{"compound": "CdSO4", "space_group": "Cmcm", "system": "gap: HSE06, wavelength: 589, thickness: 500", "method": "r²SCAN with independent particles and HSE06's gap", "ε∞ (IPA)": 2.92}
{"compound": "monoclinic Ca3TeO6 (calcium orthotellurate)", "space_group": "P21/c", "system": "gap: HSE06, wavelength: 589, thickness: 500", "method": "r²SCAN with independent particles and HSE06's gap", "ε∞ (IPA)": 3.30}
{"compound": "tetragonal MgAl2S4 (magnesium thioaluminate)", "space_group": "I-4", "system": "gap: HSE06, wavelength: 589, thickness: 500", "method": "r²SCAN with independent particles and HSE06's gap", "ε∞ (IPA)": 4.28}
{"compound": "CsCdPO4", "space_group": "P63", "system": "gap: HSE06, wavelength: 589, thickness: 500", "method": "r²SCAN+rVV10 with independent particles and HSE06's gap", "ε∞ (IPA)": 2.67}
{"compound": "orthorhombic Ba2CuO2I", "space_group": "Pmmn", "system": "gap: HSE06, wavelength: 589, thickness: 500", "method": "r²SCAN+rVV10 with independent particles and HSE06's gap", "ε∞ (IPA)": 3.53}